According to r2SCAN+rVV10, the band of the rock of NH2 bonded to Si (5 modes per cell) at the reacting site before the step Mo(CO)6 → Mo(CO)5* + CO on β-Si$_3$N$_4$(0001) with NH$_2$ and NH coverages of 6.0 and 6.0 nm⁻² (1.5 nm² per periodic cell) (remark: such values missed their lab check in r2SCAN+rVV10) has a min. harmonic freq. in the band of 872 cm-1, a position of the band's highest-lying mode in the harmonic approximation of 909 cm-1, a harmonic wavenumber for polarization perpendicular to the surface of 894 cm-1 and a harmonic vibrational frequency (E ∥ surface) of 882 cm-1.

At the PBEsol level, the band of the Hf-O stretch of OH bonded to Hf (mixed with the torsion of OH bonded to Hf; one mode per cell) at the reacting site before the step O-H* + InMe3 → O-InMe2* + CH4 on hydroxylated monoclinic HfO2(-111), with 2.3 terminal OH and 2.3 bridging OH per nm² (1.3 nm² cell) shows a d$_{avg}$ of the bonds involved in the stretching mode of 2.049 Å.